DFT results

| crystal | space group | system | method | result |
|---|---|---|---|---|
| AuNiP | P4/nmm, No. 129 | - | LDA | electronic DOS in a window of about ±0.2 eV centered on the Fermi energy 0.649 states/eV per atom |
| Ti7Sn | I4/mmm, No. 139 | - | HISS | electronic DOS in a window of about ±0.2 eV centered on the Fermi energy 0.254 states/eV per atom; degree of spin polarisation around E_F -15.23 %; maximum spin magnetic moment on a single atom 1.136 Bohr magnetons |
| Sr2IrPtGa4 | Amm2, No. 38 | +1.5% biaxial strain in the (001) plane | HSE | electronic DOS in a window of about ±0.2 eV centered on the Fermi energy 0.290 states/eV per atom |
| Cu2Ag | I4/mmm, No. 139 | - | GGA-PBEsol | electronic DOS in a window of about ±0.2 eV centered on the Fermi energy 0.287 states/eV per atom; ⟨v_F⟩ 10.22 10⁵ m/s; energy relative to the P63/mmc phase -106.5 meV per atom |
| W5Cu | C2/m, No. 12 | - | SOGGA11 | electronic DOS in a window of about ±0.2 eV centered on the Fermi energy 0.601 states/eV per atom |
| ZrSe | P63/mmc, No. 194 | - | SOGGA | electronic DOS in a window of about ±0.2 eV centered on the Fermi energy 0.343 states/eV per atom; ⟨v_F⟩ 3.917 10⁵ m/s; polycrystalline shear modulus in the Voigt-Reuss-Hill approximation 85.82 GPa; isotropic Young's modulus in the Voigt–Reuss–Hill (VRH) scheme 212.4 GPa; C11 193.0 GPa; C12 92.47 GPa |
| TiSe | P-6m2, No. 187 | on the lattice of ZrSe | LDA | electronic DOS in a window of about ±0.2 eV centered on the Fermi energy 0.298 states/eV per atom; ⟨v_F⟩ 1.907 10⁵ m/s |
| WMo2SiN2 | P4mm | - | LAK | electronic DOS in a window of about ±0.2 eV centered on the Fermi energy 0.382 states/eV per atom |
| Y2Co2In | Immm, No. 71 | - | r²SCAN | electronic DOS in a window of about ±0.2 eV centered on the Fermi energy 0.746 states/eV per atom; degree of spin polarisation around E_F -45.18 %; maximum spin magnetic moment on a single atom 1.538 Bohr magnetons |
| Ca4AgSnN2 | Amm2 | - | LDA | electronic DOS in a window of about ±0.2 eV centered on the Fermi energy 0.278 states/eV per atom |
| SrPt3B | P4mm, No. 99 | - | AM05 | electronic DOS in a window of about ±0.2 eV centered on the Fermi energy 0.355 states/eV per atom |
| TiIr2B4 | Immm, No. 71 | - | r²SCAN | electronic DOS in a window of about ±0.2 eV centered on the Fermi energy 0.264 states/eV per atom |